First-principles data

Co3Al2Fe (space group P-3m1) | PET-OMat-S (machine-learned potential) | bulk modulus: 181 GPa
KLiBi2O6 (space group R32) | DFT-PBE | calculated band gap: 0.28 eV
InGaAsSb (space group P3m1), neutral In-on-Ga antisite, 36-atom cell, from the pure elements | DFT-r2SCAN (remark: doubtful: it includes the strain energy of another functional's geometry) | formation energy: 0.19 eV
In3GaSb4 (space group Cm), (0 1 0)-oriented surface, 4.6 Å film | DFT-PBE | mean distance to the nearest neighbour: 2.748 Å | distance between the film's outermost nuclei: 3.246 Å | shortest distance between two atoms: 2.645 Å
LiBeIrCu (space group F-43m) | r²SCAN+rVV10 | density of states within about 0.4 eV of the Fermi level: 0.248 states/eV per atom
Pt4GeSi3 (space group Pm), neutral interstitial H (H(i)), 32-atom cell | DFT-PBE | density of states within about 0.4 eV of the Fermi level: 0.267 states/eV per atom
CsLiCl2 (space group P4/nmm) | DFT-PBEsol | volume: 27.4 Å³ per atom
ZrHfSi2 (space group P21/m), Ga substituting for Si (next to 3 Hf, 2 Si and 4 Zr), 1 in 16 | DFT-PBEsol | density of states within about 0.4 eV of the Fermi level: 0.304 states/eV per atom
Pd4Se (space group P-421c), (001) surface, 5.6 Å film | DFT-r2SCAN | surface energy: 1.09 J/m²
SnGe4 (space group C2/m) | DFT-PBE | shortest distance between two atoms other than H: 2.500 Å
GaAlO3 (space group R3c), (11-20) surface, 9.9 Å film | HSE06@PBE | ionization potential: 8.42 eV
Ta2RuCo (space group P4/mmm), (1 1 0)-oriented surface, 8.5 Å film | PBE+rVV10L (remark: doubtful: it includes the strain energy of another functional's geometry) | surface energy: 2.46 J/m²
CdSiN2 (space group R3m), Cu at the Cd position (Cu(Cd)), 1 in 7 | r²SCAN+rVV10 (remark: doubtful: it includes the strain energy of another functional's geometry) | substitution energy: -0.06 eV
HfTaSe3Te (space group Pm) | PBE+D3(BJ) | density of states within about 0.4 eV of the Fermi level: 0.410 states/eV per atom
zinc-blende CdTe (space group F-43m) | DFT-HSE06 | calculated band gap: 1.42 eV [measured: band gap 1.45 eV (bulk)]
orthorhombic PtSi (space group Pnma), (100) surface, 14.0 Å film | DFT-PBEsol | work function: 5.07 eV [measured: PtSi (Pnma): work function 5.4 eV (300 K)]